First-principles data

Be segregated at the Σ5 (310)[001] symmetric tilt grain boundary in fcc Cu, 1 solute atom per 0.81 nm² by PBEsol (remark: the same calculation in r2SCAN missed its lab check) -> solute binding energy at the most stable site relative to a substitutional site in bulk Cu, negative if bound -0.54 eV